Computed values

Calculations on holes in Ba3ZrTi2O9 (P-3m1) with r²SCAN + spin-orbit coupling yield a Seebeck coefficient S at T = 600 K and doping concentration 1e+18 cm⁻³ of 814 uV/K, a Seebeck coefficient S at T = 600 K and doping concentration 1e+19 cm⁻³ of 615 uV/K, a Seebeck coefficient S at T = 600 K and doping concentration 1e+20 cm⁻³ of 417 uV/K and a Seebeck coefficient S at T = 600 K and doping concentration 1e+21 cm⁻³ of 220 uV/K. With r²SCAN + spin-orbit coupling, we obtain for conduction electrons in tetragonal BaRh2B2 (I4/mmm) (remark: The undoped crystal's own electrons and holes change the coefficient by 10 μV/K or more up to 10²¹ per cm³ at 300 K, up to 10²¹ at 600 K and up to 10²¹ at 900 K, and the second set's often at heavier doping and lower temperature too. Those values, of which some even have their sign reversed, hang on the overlap, and on giving electrons and holes the same relaxation time. r2SCAN can close a real gap) a Seebeck coefficient S at T = 600 K and doping concentration 1e+18 cm⁻³ of 18 uV/K, a Seebeck coefficient S at T = 600 K and doping concentration 1e+19 cm⁻³ of 18 uV/K, a Seebeck coefficient S at T = 600 K and doping concentration 1e+20 cm⁻³ of 17 uV/K and a Seebeck coefficient S at T = 600 K and doping concentration 1e+21 cm⁻³ of 4 uV/K. Calculations on conduction electrons in monoclinic TaS3 (P2_1/m) with HSE06 + spin-orbit coupling yield a Seebeck coefficient S at T = 600 K and doping concentration 1e+18 cm⁻³ of -256 uV/K, a Seebeck coefficient S at T = 600 K and doping concentration 1e+19 cm⁻³ of -332 uV/K, a Seebeck coefficient S at T = 600 K and doping concentration 1e+20 cm⁻³ of -159 uV/K and a Seebeck coefficient S at T = 600 K and doping concentration 1e+21 cm⁻³ of -24 uV/K. With HSE06 + spin-orbit coupling, we obtain for conduction electrons in monoclinic La11Y5O24 (C2) a Seebeck coefficient S at T = 600 K and doping concentration 1e+18 cm⁻³ of -519 uV/K, a Seebeck coefficient S at T = 600 K and doping concentration 1e+19 cm⁻³ of -323 uV/K, a Seebeck coefficient S at T = 600 K and doping concentration 1e+20 cm⁻³ of -144 uV/K and a Seebeck coefficient S at T = 600 K and doping concentration 1e+21 cm⁻³ of -28 uV/K.